Cd5Sn3S8 [Pmm2]
functional: SCAN+rVV10
remark: doubtful: it includes the strain energy of another functional's geometry
energy of formation: -0.6 eV/atom

Zr2Ti3VN8 [Cm]
functional: r2SCAN+D3(BJ)
volume: 10 Å³/atom

chalcopyrite CuBS2, Li dopant on a B site, 1 in 10
functional: optB88-vdW
remark: doubtful: it includes the strain energy of another functional's geometry
substitution energy: -0.4 eV

Y3Tl [R-3m], Sn dopant on a Tl site, under +0.75% of biaxial strain in the (111) plane, 1 in 9
functional: HSE06
substitution energy: -0.9 eV

CaZn3Ge2 [C2/m], (100) surface, 14.4 Å film
functional: HSE06
calculated band gap: 0.0 eV

In3ScO6 [R-3]
functional: PBEsol
energy of formation: -2.1 eV/atom

Ba4Cd2As3P [Cm]
functional: PET-OMat-S (machine-learned potential)
volume: 33 Å³/atom

Ga2Al5Sb7 [R3m]
functional: PET-OMat-S (machine-learned potential)
bulk modulus: 48 GPa